| formula | case | functional | remark | lower limit of log10 of the uptake rate on Mo(110) over that on SiO2 (150 °C) | lower limit of log10 of the uptake rate on Mo(110) over that on SiO2 (250 °C) | lower limit of log10 of the uptake rate on Mo(110) over that on SiO2 (350 °C) | upper limit of log10 of the uptake rate on Mo(110) over that on SiO2 (150 °C) | upper limit of log10 of the uptake rate on Mo(110) over that on SiO2 (250 °C) | upper limit of log10 of the uptake rate on Mo(110) over that on SiO2 (350 °C) |
|---|---|---|---|---|---|---|---|---|---|
| bare Mo(110) vs. a-SiO₂ (4.1 OH/nm²) | initial uptake of Mo(CO)6 after the inhibitor acetylacetone (enol) (100 Pa; a full layer wherever it stays), partial pressure of the precursor: 10 Pa | transition-state theory on rev-vdW-DF2//r²SCAN+rVV10 (no better than guessing on published processes) | this method missed its lab check on sticking probabilities; first steps on ideal surfaces, not a film's selectivity; one patch of a glass that a learned potential made; the limits are for a further step that takes 1 s or no time; the slab has a lower form; this approach missed its lab check on selectivity; uptake on Mo(110) is rough | -15.5 | -15.0 | -13.1 | -7.6 | -6.8 | -6.2 |